Calculated properties

PBE0-D3(BJ)/SMD//B3LYP-D4 with no outer waters run on the aqueous equilibrium [TeO(OH)5]⁻ + C6H8O7 ⇌ [Te(C6H5O7)(OH)4]⁻ + 2 H2O, ligand, in any protonation state: citrate (remark: not checked against measurements, and ωB97M-V/SMD's mean absolute error on binding constants is 8.1 log units) finished: log K at 25 °C = 8.4
LC-ωPBE-D3(BJ)/SMD//B3LYP-D4 with no outer waters run on [Sn(HO₂)₂(OH)₄]²⁻ + H₂O₂ ⇌ [Sn(HO₂)₃(OH)₃]²⁻ + H₂O in water, ligand, in any protonation state: peroxide (remark: not checked against measurements, and ωB97M-V/SMD's mean absolute error on binding constants is 8.1 log units) finished: log K at 25 °C = 0.1
ωB97M-V/SMD//B3LYP-D4 with no outer waters run on reaction [GeF₂(OH)₃]⁻ + HF ⇌ [GeF₃(OH)₂]⁻ + H₂O in aqueous solution (remark: not checked against measurements, and ωB97M-V/SMD's mean absolute error on binding constants is 8.1 log units) finished: log K at 25 °C = 5.6, standard Gibbs free energy of reaction at 25 °C = -31.9 kJ/mol
r²SCAN-D4/SMD//B3LYP-D4 with no outer waters run on aqueous 1:1 reaction between [Sn(OH)₆]²⁻ and neutral C₂H₂O₄ yielding [Sn(C₂O₄)(OH)₄]²⁻ with loss of 2 H₂O, ligand, in any protonation state: oxalate (remark: not checked against measurements, and ωB97M-V/SMD's mean absolute error on binding constants is 8.1 log units) finished: log K at 25 °C = 23.0